Within HSE12+SOC, the (10-10) surface of CaCuBi (P63mc) (4.0 Å film) (remark: doubtful: this k-mesh is coarse for a metal) is found to have an electron affinity of 2.99 eV.
Within r2SCAN meta-GGA, the (010) surface of Li2PbGeS3Se (Cm) (13.8 Å film) is found to have an electron affinity of 2.95 eV.
Within EV93, the (11-20) facet of Al4AsPSb2 (P3m1, No. 156) (6.2 Å thick layer) is found to have an electron affinity of 4.06 eV.
The (11-20) surface of Mg2Cd2S3Te (P3m1) (4.2 Å film) was studied in r2SCAN meta-GGA, where its electron affinity equals 3.15 eV.
A sheet of Hf2SSe3 (Pmn21) (2 layers) was studied in DFT-LDA (remark: doubtful), where its electron affinity equals 5.32 eV.
An atomically thin sheet of CdPSSe2 (C2/m, No. 12) (2-layer) was studied in r2SCAN+D3(BJ)-ATM, where its electron affinity equals 4.09 eV.
Within HSEsol, the (11-20) surface of Mg2CdZnO4 (P3m1) (5.0 Å film) is found to have an electron affinity of 3.34 eV.
Within HSE12, the (010) facet of Al2InN5Sc2 (Imm2, No. 44) (4.4 Å thick layer) is found to have an electron affinity of 1.80 eV.
An atomically thin sheet of Mo2S3Te (C2/m, No. 12) (1 ML) was studied in r2SCAN+D3(BJ) (remark: doubtful), where its electron affinity equals 3.65 eV.
An atomically thin sheet of GaIn3Se2Te2 (Pm, No. 6) (1 ML) was studied in HSE12 (remark: doubtful), where its electron affinity equals 4.11 eV.
The (010) facet of Cd3Mg2STe4 (Cm, No. 8) (9.0 Å thick layer) was studied in DFT (PBEsol), where its electron affinity equals 3.74 eV.
Within DFT (PBEsol), an atomically thin sheet of Hf4S7Se is found to have an electron affinity of 5.20 eV.
The (100) facet of Al4As2PSb (I-42m, No. 121) (8.6 Å thick layer) was studied in PBEsol+D3(BJ), where its electron affinity equals 4.88 eV.
Within HLE17, an atomically thin sheet of Te2W is found to have an electron affinity of 4.87 eV.
Within r2SCAN meta-GGA, the (11-20) facet of Br6CsMnSc (P312, No. 149) (6.8 Å thick layer) is found to have an electron affinity of 3.63 eV.
The (100) surface of ScIn2AlN4 (I-4) (4.8 Å film) was studied in MS0, where its electron affinity equals 3.60 eV.
A S-on-Se substitution (S_Se) (site 1 of 3) in a sheet of Se3TeW2 (8.33% S doping) was studied in DFT-LDA (remark: doubtful), where its electron affinity equals 5.28 eV.
The (001) facet of BiGaO3 (P2_1/c, No. 14) (3.8 Å thick layer) was studied in HSE06 hybrid DFT, where its electron affinity equals 2.03 eV.
Within r2SCAN+SOC, the (010) facet of CsHSe (P2_1/m, No. 11) (11.1 Å thick layer) is found to have an electron affinity of 1.28 eV.
Within WC, an atomically thin sheet of As2Ge is found to have an electron affinity of 4.02 eV.
Within DFT (PBEsol), a Te-on-S substitution (Te_S) (site 2 of 2) in a sheet of I2S2Zr (1 of 12 replaced) is found to have an electron affinity of 4.62 eV.
An atomically thin sheet of CoC4N2H8O4 (C2/m, No. 12) (1 ML) was studied in HSE06+D3, where its electron affinity equals 2.24 eV.
Within HISS, the (110) surface of MgCd4O5 (I4/mmm) (4.6 Å film) (remark: doubtful: this k-mesh is coarse for a metal) is found to have an electron affinity of 3.55 eV.
An atomically thin sheet of INTh (P4/nmm, No. 129) (3-layer) was studied in rVV10, where its electron affinity equals 3.42 eV.